h-BN in P63/mmc, C on B's site next to C on N's site, at the measured lattice, charge +1, spin 1/2, about C2v symmetry, nucleus: B with 2 N at 1.43 Å and 1 C at 1.54 Å, 1.54 Å from the atom with the most spin, mean of 2 alike | r²SCAN on HSE06 geometries | nuclear quadrupole coupling constant of ¹¹B: 4.03 MHz | N↑ − N↓ in the atom's Voronoi cell: 0.006 electrons